{"compound": "amorphous InGaZnO4 (cooled at 270 K/ps)", "system": "H atom (of a hydroxyl; nearest O at 0.975 and 2.25 Å; its O has Ga at 1.85 Å (which has 4 O), Zn at 1.99 Å (4 O)) at an O vacancy holding two H (charge +2; as one H on metal and a hydroxyl; the missing O was bonded to 1 In, 1 Ga and 2 Zn; nearest metals Ga at 1.8 Å, In at 2.1 Å, Zn at 2.4 Å, Zn at 2.5 Å and In at 3.5 Å)", "method": "DFT-r2SCAN", "remark": "such values missed their lab check, which had only other elements; a learned potential made the glass", "quadrupole coupling C_Q of ²H [MHz]": 0.267, "field-gradient asymmetry η": 0.03}
{"compound": "a-InGaZnO (In:Ga:Zn = 10:1:1)", "system": "H atom (neighbours Ga at 1.63 Å (which has 3 O), In at 2.39 Å (5 O); nearest O at 2.76 and 2.83 Å) at an O vacancy holding one H (charge +1; as H on metal; the missing O was bonded to 2 In and 1 Ga; nearest metals Ga at 2.0 Å, In at 2.4 Å, In at 2.7 Å, In at 3.1 Å and In at 3.3 Å)", "method": "LAK on r²SCAN geometries", "remark": "such values missed their lab check, which had only other elements; a learned potential made the glass", "quadrupole coupling C_Q of ²H [MHz]": 0.066, "field-gradient asymmetry η": 0.12}
{"compound": "a-InGaZnO (In:Ga:Zn = 1:3:2)", "system": "H atom (neighbours Ga at 1.71 Å (which has 4 O), In at 2.00 Å (4 O); nearest O at 2.52 and 2.66 Å) at an O vacancy holding one H (charge +1; as H on metal; the missing O was bonded to 1 In and 2 Ga; nearest metals Ga at 1.8 Å, In at 2.1 Å, Ga at 2.8 Å, Ga at 3.2 Å and Ga at 3.2 Å)", "method": "DFT-r2SCAN", "remark": "such values missed their lab check, which had only other elements; a learned potential made the glass", "quadrupole coupling C_Q of ²H [MHz]": 0.042, "field-gradient asymmetry η": 0.63}
{"compound": "a-InGaZnO (In:Ga:Zn = 3:1:1)", "system": "H atom (neighbours In at 1.70 Å (which has 3 O); nearest O at 2.33 and 2.49 Å; H at 2.29 Å) at an O vacancy holding two H (charge 0; as two H on metals; the missing O was bonded to 3 In and 1 Ga; nearest metals Ga at 1.8 Å, In at 2.3 Å, In at 2.7 Å, In at 2.7 Å and In at 3.4 Å)", "method": "LAK on r²SCAN geometries", "remark": "such values missed their lab check, which had only other elements; a learned potential made the glass", "quadrupole coupling C_Q of ²H [MHz]": 0.076, "field-gradient asymmetry η": 0.10}